First-principles data

Q: What does MACE-MPA-0 (machine-learned potential) give for TiVMn2S8 (P-1) (P-1 order with 33% unlike pairs) (remark: doubtful: it includes the strain energy of another functional's geometry)?
A: The total energy with respect to the P1̄ configuration with 67% unlike-atom pairs is -10.55 meV/atom.